First-principles data

DFT-HSE06 predicts that the P_Si-B_Si complex in quartz (SiO2) [P3221, #154] (charge +1, spin 1/2, about C1 symmetry, nucleus: O with 2 Si at 1.59 to 1.62 Å, 2.64 Å from the atom with the most spin) has an isotropic ¹⁷O hyperfine coupling a of -2.92 MHz, an axial ¹⁷O hyperfine coupling b (A∥ = a + 2b) of -5.63 MHz, a quadrupole coupling eQVzz/h of ¹⁷O of -5.67 MHz, a field-gradient asymmetry η of 0.22, a net spin on the atom (in its Voronoi cell) of 0.030 electrons and a net s spin on the atom (in its PAW sphere) of 0.001 electrons.

DD-PBE0 on HSE06 geometries predicts that an Au_Hf center in monoclinic HfO2 (charge -2, spin 1/2, about C1 symmetry, nucleus: O with 2 Hf at 1.99 to 2.06 Å and 1 Au at 2.08 Å, 2.08 Å from the atom with the most spin) has an isotropic ¹⁷O hyperfine coupling a of -72.8 MHz, an axial ¹⁷O hyperfine coupling b (A∥ = a + 2b) of -18.4 MHz, a quadrupole coupling eQVzz/h of ¹⁷O of -3.61 MHz and a net spin on the atom (in its Voronoi cell) of 0.112 electrons.

PBEsol on HSE06 geometries gives the O_i-O_i complex in α-Al2O3 (charge +1, spin 1/2, about C1 symmetry, nucleus: O with 1 O at 1.33 Å and 1 Al at 1.77 Å, part of the defect and with the most spin) an isotropic ¹⁷O hyperfine coupling a of -20.6 MHz, an axial ¹⁷O hyperfine coupling b (A∥ = a + 2b) of -82.5 MHz, a quadrupole coupling eQVzz/h of ¹⁷O of 13.0 MHz and a net spin on the atom (in its Voronoi cell) of 0.448 electrons.